First-principles data

[r2SCAN] Nb4MoSn2Si in I4/mcm: mean Bader effective charge QB of Nb = 0.72 e, mean Bader effective charge QB of Mo = 0.00 e, mean Bader effective charge QB of Sn = -0.87 e, mean Bader effective charge QB of Si = -1.13 e